Simulation summary

We ran evGW0@r2SCAN on ZnSnSSe (No. 156) (+3% biaxial strain in the (0001) plane) and found that its calculated band gap is 1.4 eV.

We ran PBEsol+DMFT on Al10RhCuNi8 (No. 139) (+4.5% biaxial strain in the (001) plane) and found that its calculated band gap is 0.0 eV.

When Ti5Co6Nb (No. 65) is calculated with vdW-DF, the calculated band gap is 0.0 eV.

We ran DFT-HSE06 on CrZrSb (No. 62) (+0.8% uniaxial strain along [010]) and found that its calculated band gap is 0.0 eV.